Simulation summary

Compound	Space group	Case	Theory	Mean distance to the nearest neighbour [Å]	Distance between the film's outermost nuclei [Å]	Shortest distance between two atoms [Å]
L11 NiCu	R3̄m	(101̄0) slab, 5.7 Å thick film	GGA-PBEsol	2.411	4.804	2.350
orthorhombic Hf1 Si2 Ti1	Pmc2₁	(010) slab, 5.1 Å thick film	GGA-PBEsol	2.499	4.251	2.380
t-HfO₂	-	(100) slab, 3.5 Å thick film	DFT-LDA	1.964	1.862	1.964
fcc Cu	-	(111) slab, 4.2 Å thick film	GGA-PBE	2.571	2.098	2.571